Relaxed structures from a DFT study of the reaction H2O(g) + C2H5* → OH* + C2H6(g) (exchange with a surface group; the molecule's H atom bonds to the surface group's C atom, and the rest of the molecule stays on the surface) at a surface Ga atom on otherwise H-covered GaN(0001)

They can include metastable forms and reference structures, such as a clean host or a free molecule. Learned potentials proposed many of the starting structures, and made any amorphous part.

A slab (B3C2F9Ga48H24N48O), relaxed in r2SCAN+rVV10 with the first 45 atoms held:
135
Lattice="11.0051 0 0 -5.5026 9.5307 0 0 0 27.5" pbc="T T F"
F 3.091 1.156 6
F 8.459 2.099 6
F -0.544 3.099 6
F -2.412 4.332 6
F 2.956 5.276 6
F 4.958 6.276 6
F 3.091 7.509 6
F -2.546 8.453 6
F -0.544 9.453 6
B 3.668 0 6.457
B -1.834 3.177 6.457
B 3.668 6.354 6.457
H 9.171 0 6.987
H 0.917 1.588 6.987
H 6.42 1.588 6.987
H 3.668 3.177 6.987
H 0.917 4.765 6.987
H 6.42 4.765 6.987
H -1.834 6.354 6.987
H -4.585 7.942 6.987
H 0.917 7.942 6.987
N 3.668 0 7.997
N 9.171 0 7.997
N 0.917 1.588 7.997
N 6.42 1.588 7.997
N -1.834 3.177 7.997
N 3.668 3.177 7.997
N 0.917 4.765 7.997
N 6.42 4.765 7.997
N -1.834 6.354 7.997
N 3.668 6.354 7.997
N -4.585 7.942 7.997
N 0.917 7.942 7.997
Ga 1.834 0 8.635
Ga 7.337 0 8.635
Ga -0.917 1.588 8.635
Ga 4.586 1.588 8.635
Ga 1.834 3.177 8.635
Ga 7.337 3.177 8.635
Ga -0.917 4.765 8.635
Ga 4.585 4.765 8.635
Ga -3.668 6.354 8.635
Ga 1.834 6.354 8.635
Ga -0.917 7.942 8.635
Ga 4.585 7.942 8.635
N 1.83 0 10.579
N -0.914 1.585 10.58
N 4.586 1.592 10.581
N 1.836 3.177 10.567
N 7.331 3.18 10.58
N -0.914 4.772 10.58
N 4.587 4.76 10.576
N -3.669 6.354 10.568
N 1.83 6.353 10.578
N -0.916 7.939 10.58
N 4.589 7.944 10.577
N 1.833 9.529 10.564
Ga 3.667 -0.001 11.225
Ga 0.921 1.589 11.227
Ga 6.42 1.587 11.22
Ga -1.834 3.18 11.218
Ga 3.669 3.18 11.232
Ga 0.92 4.764 11.227
Ga 6.414 4.769 11.231
Ga -1.836 6.356 11.228
Ga 3.67 6.35 11.223
Ga -4.585 7.943 11.23
Ga 0.916 7.94 11.227
Ga 3.668 9.527 11.219
N 0.923 1.592 13.165
N 6.425 1.583 13.154
N -1.834 3.182 13.183
N 3.665 3.179 13.169
N 0.924 4.759 13.163
N 6.41 4.777 13.169
N 3.671 6.346 13.175
N -1.84 6.358 13.169
N -4.582 7.939 13.166
N 0.918 7.943 13.164
N -1.836 9.529 13.19
N 3.663 9.524 13.152
Ga 1.81 -0.001 13.815
Ga 4.601 1.609 13.8
Ga 10.097 1.561 13.782
Ga 7.306 3.184 13.787
Ga -0.898 4.793 13.799
Ga 4.585 4.75 13.844
Ga 1.826 6.352 13.811
Ga -0.904 7.926 13.815
Ga 4.59 7.947 13.807
Ga 1.836 9.528 13.833
Ga 1.838 3.177 13.857
Ga 7.334 6.355 13.852
N 4.62 1.599 15.744
N 10.084 1.569 15.739
N 7.314 3.19 15.744
N 1.818 6.351 15.747
N 4.592 7.953 15.74
N 1.839 9.527 15.747
N 1.812 0.007 15.785
N 1.835 3.174 15.773
N 4.582 4.74 15.802
N -0.905 4.791 15.765
N -3.668 6.359 15.768
N -0.907 7.929 15.787
Ga -1.837 3.182 16.02
Ga 3.674 0.016 16.099
Ga 3.665 6.354 16.221
Ga 0.902 1.621 16.501
Ga 6.451 1.575 16.482
Ga 3.657 3.147 16.548
Ga 0.935 4.754 16.496
Ga 6.425 4.785 16.511
Ga -1.861 6.355 16.523
Ga 6.414 7.925 16.487
Ga 0.94 7.953 16.472
Ga 3.653 9.523 16.474
H 0.768 1.616 18.046
H 6.525 1.622 18.03
H 1.029 7.903 18.043
H 3.681 9.499 18.034
H 0.928 4.815 18.052
H 6.45 4.771 18.064
H -1.83 6.361 18.074
H 6.318 7.913 18.052
O 3.563 6.536 18.257
H 2.768 0.77 18.422
H 4.567 0.784 18.485
C 3.659 2.778 18.499
H 2.706 6.941 18.49
H 4.253 7.142 18.577
C 3.652 1.283 18.828
H 4.537 3.248 18.949
H 2.78 3.256 18.939
H 3.61 1.091 19.904

A slab (B3C2F9Ga48H24N48O), relaxed in r2SCAN+rVV10 with the first 45 atoms held:
135
Lattice="11.0051 0 0 -5.5026 9.5307 0 0 0 27.5" pbc="T T F"
F 3.091 1.156 6
F 8.459 2.099 6
F -0.544 3.099 6
F -2.412 4.332 6
F 2.956 5.276 6
F 4.958 6.276 6
F 3.091 7.509 6
F -2.546 8.453 6
F -0.544 9.453 6
B 3.668 0 6.457
B -1.834 3.177 6.457
B 3.668 6.354 6.457
H 9.171 0 6.987
H 0.917 1.588 6.987
H 6.42 1.588 6.987
H 3.668 3.177 6.987
H 0.917 4.765 6.987
H 6.42 4.765 6.987
H -1.834 6.354 6.987
H -4.585 7.942 6.987
H 0.917 7.942 6.987
N 3.668 0 7.997
N 9.171 0 7.997
N 0.917 1.588 7.997
N 6.42 1.588 7.997
N -1.834 3.177 7.997
N 3.668 3.177 7.997
N 0.917 4.765 7.997
N 6.42 4.765 7.997
N -1.834 6.354 7.997
N 3.668 6.354 7.997
N -4.585 7.942 7.997
N 0.917 7.942 7.997
Ga 1.834 0 8.635
Ga 7.337 0 8.635
Ga -0.917 1.588 8.635
Ga 4.586 1.588 8.635
Ga 1.834 3.177 8.635
Ga 7.337 3.177 8.635
Ga -0.917 4.765 8.635
Ga 4.585 4.765 8.635
Ga -3.668 6.354 8.635
Ga 1.834 6.354 8.635
Ga -0.917 7.942 8.635
Ga 4.585 7.942 8.635
N 1.83 0.001 10.579
N -0.915 1.585 10.58
N 4.587 1.592 10.58
N 1.834 3.178 10.567
N 7.332 3.18 10.581
N -0.913 4.77 10.582
N 4.587 4.76 10.577
N -3.668 6.354 10.567
N 1.829 6.354 10.578
N -0.914 7.938 10.579
N 4.589 7.944 10.577
N 1.833 9.528 10.565
Ga 0.919 1.591 11.226
Ga 6.421 1.587 11.221
Ga -1.834 3.179 11.221
Ga 3.667 3.178 11.23
Ga 0.921 4.766 11.231
Ga 6.414 4.769 11.228
Ga -1.835 6.355 11.226
Ga 3.667 6.351 11.223
Ga -4.585 7.943 11.226
Ga 0.917 7.939 11.23
Ga -1.834 9.53 11.222
Ga 3.668 9.527 11.221
N 0.919 1.595 13.165
N 6.428 1.585 13.157
N -1.834 3.181 13.188
N 3.661 3.175 13.165
N 0.927 4.764 13.168
N 6.41 4.776 13.167
N 3.668 6.348 13.176
N -1.839 6.357 13.165
N -4.58 7.941 13.162
N 0.919 7.942 13.168
N -1.834 9.529 13.184
N 3.662 9.522 13.154
Ga 1.813 0.002 13.807
Ga 4.601 1.607 13.798
Ga 10.095 1.559 13.788
Ga 7.306 3.185 13.79
Ga 4.58 4.748 13.83
Ga -0.896 4.794 13.8
Ga -3.669 6.357 13.843
Ga 1.826 6.355 13.829
Ga -0.905 7.925 13.814
Ga 4.593 7.946 13.806
Ga 1.835 9.527 13.838
Ga 1.836 3.178 13.858
N 4.623 1.595 15.743
N 4.602 7.949 15.738
N 1.816 0.015 15.772
N 10.078 1.563 15.75
N 1.833 3.173 15.774
N 7.315 3.197 15.757
N 4.577 4.732 15.78
N -0.902 4.791 15.762
N -3.667 6.359 15.759
N 1.823 6.357 15.775
N -0.911 7.926 15.779
N 1.839 9.526 15.752
Ga -1.832 3.184 16.024
Ga 3.676 0.012 16.098
Ga 3.672 6.351 16.223
Ga 0.903 1.618 16.501
Ga 6.453 1.571 16.486
Ga 3.656 3.14 16.533
Ga 0.937 4.754 16.514
Ga 6.416 4.794 16.475
Ga -1.858 6.354 16.517
Ga -4.578 7.934 16.482
Ga 0.931 7.958 16.508
Ga 3.651 9.508 16.473
H 0.771 1.596 18.047
H 6.533 1.631 18.035
H 6.341 4.854 18.048
H 6.4 7.943 18.044
H 3.683 9.414 18.038
H 0.897 4.774 18.065
H -1.849 6.343 18.068
H 0.935 7.969 18.063
O 3.887 6.384 18.26
H 2.791 0.766 18.38
H 4.585 0.794 18.504
C 3.662 2.783 18.49
H 4.738 5.964 18.49
H 3.936 7.303 18.577
C 3.656 1.286 18.816
H 4.542 3.243 18.948
H 2.783 3.261 18.929
H 3.576 1.094 19.89

A slab (B3C2F9Ga48H24N48O), relaxed in r2SCAN+rVV10 with the first 45 atoms held:
135
Lattice="11.0051 0 0 -5.5026 9.5307 0 0 0 27.5" pbc="T T F"
F 3.091 1.156 6
F 8.459 2.099 6
F -0.544 3.099 6
F -2.412 4.332 6
F 2.956 5.276 6
F 4.958 6.276 6
F 3.091 7.509 6
F -2.546 8.453 6
F -0.544 9.453 6
B 3.668 0 6.457
B -1.834 3.177 6.457
B 3.668 6.354 6.457
H 9.171 0 6.987
H 0.917 1.588 6.987
H 6.42 1.588 6.987
H 3.668 3.177 6.987
H 0.917 4.765 6.987
H 6.42 4.765 6.987
H -1.834 6.354 6.987
H -4.585 7.942 6.987
H 0.917 7.942 6.987
N 3.668 0 7.997
N 9.171 0 7.997
N 0.917 1.588 7.997
N 6.42 1.588 7.997
N -1.834 3.177 7.997
N 3.668 3.177 7.997
N 0.917 4.765 7.997
N 6.42 4.765 7.997
N -1.834 6.354 7.997
N 3.668 6.354 7.997
N -4.585 7.942 7.997
N 0.917 7.942 7.997
Ga 1.834 0 8.635
Ga 7.337 0 8.635
Ga -0.917 1.588 8.635
Ga 4.586 1.588 8.635
Ga 1.834 3.177 8.635
Ga 7.337 3.177 8.635
Ga -0.917 4.765 8.635
Ga 4.585 4.765 8.635
Ga -3.668 6.354 8.635
Ga 1.834 6.354 8.635
Ga -0.917 7.942 8.635
Ga 4.585 7.942 8.635
N 1.829 -0.001 10.579
N -0.915 1.584 10.581
N 4.587 1.592 10.58
N 1.834 3.177 10.566
N 7.332 3.18 10.58
N -0.914 4.771 10.581
N 4.587 4.761 10.577
N -3.669 6.355 10.568
N 1.83 6.354 10.578
N -0.916 7.938 10.579
N 4.589 7.944 10.577
N 1.835 9.529 10.565
Ga 0.919 1.589 11.225
Ga 6.422 1.587 11.221
Ga -1.834 3.179 11.22
Ga 3.668 3.178 11.227
Ga 0.92 4.766 11.228
Ga 6.416 4.769 11.228
Ga -1.836 6.355 11.228
Ga 3.67 6.353 11.224
Ga 0.917 7.942 11.227
Ga 6.418 7.942 11.232
Ga -1.836 9.529 11.223
Ga 3.669 9.525 11.224
N 0.921 1.594 13.162
N 6.428 1.584 13.156
N -1.833 3.182 13.187
N 3.663 3.175 13.162
N 0.926 4.763 13.165
N 6.413 4.777 13.165
N -1.84 6.355 13.168
N 3.671 6.351 13.176
N 0.917 7.947 13.162
N 6.42 7.939 13.17
N -1.837 9.529 13.185
N 3.664 9.519 13.158
Ga 1.809 0.001 13.811
Ga 4.602 1.606 13.795
Ga 10.097 1.559 13.786
Ga 1.838 3.176 13.848
Ga 7.306 3.185 13.79
Ga 4.583 4.749 13.827
Ga -0.897 4.793 13.801
Ga 1.826 6.36 13.812
Ga -0.906 7.925 13.811
Ga 4.591 7.947 13.828
Ga 1.837 9.528 13.841
Ga -3.671 6.357 13.851
N 4.62 1.593 15.742
N 10.084 1.564 15.738
N 1.818 6.364 15.748
N 1.81 0.013 15.776
N 1.837 3.174 15.766
N 7.316 3.195 15.753
N 4.58 4.732 15.773
N -0.898 4.787 15.775
N -3.668 6.358 15.767
N -0.914 7.926 15.775
N 4.594 7.947 15.773
N 1.839 9.527 15.753
Ga -1.833 3.177 16.023
Ga 3.67 0.01 16.089
Ga 3.665 6.347 16.222
Ga 0.899 1.619 16.496
Ga 6.454 1.571 16.485
Ga 3.661 3.14 16.519
Ga 0.945 4.761 16.471
Ga 6.417 4.79 16.486
Ga -1.861 6.358 16.522
Ga 6.423 7.93 16.513
Ga 0.93 7.961 16.497
Ga 3.648 9.52 16.509
H 0.78 1.64 18.043
H 6.514 1.639 18.033
H 1.021 4.84 18.044
H 9.176 0.023 18.058
H 6.351 4.807 18.052
H -1.83 6.343 18.073
H -4.578 7.944 18.068
H 0.927 7.932 18.053
O 3.546 6.184 18.258
H 2.786 0.79 18.407
H 4.579 0.821 18.522
C 3.656 2.806 18.487
H 2.692 5.782 18.506
H 4.251 5.63 18.629
C 3.652 1.313 18.834
H 2.767 3.274 18.921
H 4.536 3.269 18.946
H 3.577 1.138 19.911

A slab (B3F9Ga48H18N48O), relaxed in r2SCAN+rVV10 with the first 45 atoms held:
127
Lattice="11.0051 0 0 -5.5026 9.5307 0 0 0 27.5" pbc="T T F"
F 3.091 1.156 6
F 8.459 2.099 6
F -0.544 3.099 6
F -2.412 4.332 6
F 2.956 5.276 6
F 4.958 6.276 6
F 3.091 7.509 6
F -2.546 8.453 6
F -0.544 9.453 6
B 3.668 0 6.457
B -1.834 3.177 6.457
B 3.668 6.354 6.457
H 9.171 0 6.987
H 0.917 1.588 6.987
H 6.42 1.588 6.987
H 3.668 3.177 6.987
H 0.917 4.765 6.987
H 6.42 4.765 6.987
H -1.834 6.354 6.987
H -4.585 7.942 6.987
H 0.917 7.942 6.987
N 3.668 0 7.997
N 9.171 0 7.997
N 0.917 1.588 7.997
N 6.42 1.588 7.997
N -1.834 3.177 7.997
N 3.668 3.177 7.997
N 0.917 4.765 7.997
N 6.42 4.765 7.997
N -1.834 6.354 7.997
N 3.668 6.354 7.997
N -4.585 7.942 7.997
N 0.917 7.942 7.997
Ga 1.834 0 8.635
Ga 7.337 0 8.635
Ga -0.917 1.588 8.635
Ga 4.586 1.588 8.635
Ga 1.834 3.177 8.635
Ga 7.337 3.177 8.635
Ga -0.917 4.765 8.635
Ga 4.585 4.765 8.635
Ga -3.668 6.354 8.635
Ga 1.834 6.354 8.635
Ga -0.917 7.942 8.635
Ga 4.585 7.942 8.635
N 4.586 1.593 10.586
N 10.089 1.582 10.58
N 1.835 3.178 10.571
N 7.334 3.176 10.579
N -0.916 4.77 10.579
N 4.588 4.761 10.58
N -3.669 6.357 10.564
N 1.828 6.355 10.573
N -0.913 7.938 10.58
N 4.588 7.948 10.573
N -3.675 9.528 10.581
N 1.837 9.529 10.566
Ga 0.915 1.587 11.22
Ga 6.426 1.585 11.221
Ga -1.832 3.175 11.224
Ga 3.668 3.182 11.232
Ga 0.917 4.773 11.224
Ga 6.424 4.768 11.221
Ga -1.838 6.355 11.225
Ga 3.666 6.361 11.218
Ga 0.921 7.941 11.232
Ga 6.412 7.938 11.235
Ga -1.837 9.526 11.219
Ga 3.67 9.525 11.236
N 0.914 1.59 13.159
N 6.429 1.579 13.16
N -1.832 3.174 13.187
N 3.663 3.185 13.19
N 0.918 4.772 13.158
N 6.433 4.775 13.153
N -1.842 6.357 13.16
N 3.665 6.363 13.159
N 0.927 7.944 13.164
N 6.41 7.933 13.169
N -1.838 9.523 13.189
N 3.666 9.52 13.171
Ga 4.609 1.589 13.764
Ga 10.094 1.556 13.81
Ga 1.798 3.184 13.813
Ga 7.311 3.18 13.803
Ga -0.906 4.793 13.803
Ga 4.611 4.803 13.787
Ga 1.836 6.356 13.845
Ga -0.893 7.91 13.805
Ga -3.707 9.522 13.804
Ga -3.668 6.359 13.86
Ga 4.581 7.939 13.862
Ga 1.841 9.522 13.858
N 4.629 4.778 15.731
N 1.803 0.004 15.758
N 7.336 0.002 15.768
N -0.895 1.569 15.771
N 4.598 1.595 15.781
N 1.814 3.187 15.769
N 7.321 3.166 15.756
N -0.911 4.789 15.755
N 1.815 6.353 15.759
N 7.334 6.354 15.77
N -0.906 7.924 15.763
N 4.583 7.939 15.786
Ga -1.827 3.177 16.04
Ga -1.853 9.508 16.042
Ga 3.663 3.221 16.072
Ga 3.652 6.349 16.425
Ga 0.924 1.592 16.53
Ga 6.465 1.566 16.529
Ga 0.92 4.797 16.536
Ga 6.443 4.781 16.53
Ga -1.866 6.353 16.522
Ga 0.94 7.946 16.511
Ga 6.403 7.913 16.532
Ga 3.657 9.508 16.522
H 9.162 0.032 18.071
H 0.966 1.6 18.076
H 6.384 1.608 18.074
H 0.829 4.717 18.074
H 6.471 4.696 18.069
H -1.811 6.357 18.067
H 0.914 7.945 18.061
H -4.527 7.985 18.074
O 3.703 5.899 18.172
H 3.161 6.429 18.762
